DFT results

We ran rev-vdW-DF2 on the reaction Ni(cyclo[CCHCHCHCH])(Cp)* → Ni(Cp)* + cyclo[CCHCHCHCH]* on Ni/Si-terminated NiSi(010) (axes b < a < c) (remark: the surface itself rearranges; the barrier may be far too high, as the path may not begin at the reactant's lowest pose) and found that its Ni-C distance in the transition state (breaking bond) is 2.58 Å, its magnitude of the transition state's imaginary frequency (rigid slab) is 76 cm-1, its net Bader charge on the adsorbate in the transition state is -1.70 e and its zero-point correction to the forward barrier is -0.03 eV.

When Ni(CH2CHCH2)2* → Ni(CH2CHCH2)* + CH2CHCH2* on Cl-precovered, Si-terminated NiSi2(111) (7.8 Cl/nm²) (1.15 nm² cell) is calculated with rev-vdW-DF2 (remark: the surface itself rearranges; the layer rearranges into a higher form than its reference, and a lower one may exist), the Ni-C distance in the transition state (breaking bond) is 2.71 Å, the magnitude of the transition state's imaginary frequency (rigid slab) is 39 cm-1, the net Bader charge on the adsorbate in the transition state is 0.11 e and the zero-point correction to the forward barrier is 0.02 eV.

We ran rev-vdW-DF2 on the reaction Ni(CH2CHCH2)(Cp)* + H* → Ni(Cp)* + CH3CHCH2* on Ni-terminated δ-Ni2Si(100) (axes b < a < c) precovered with 7.6 H per nm² (1.05 nm² cell) (remark: the layer rearranges into a higher form than its reference, and a lower one may exist; the barrier may be too low, as DFT didn't follow the whole path; DFT didn't follow the whole path) and found that its Ni-C distance in the transition state (breaking bond) is 2.13 Å, its C-H distance in the transition state (forming bond) is 1.61 Å, its magnitude of the transition state's imaginary frequency (rigid slab) is 380 cm-1, its net Bader charge on the adsorbate in the transition state is -0.34 e and its zero-point correction to the forward barrier is -0.02 eV.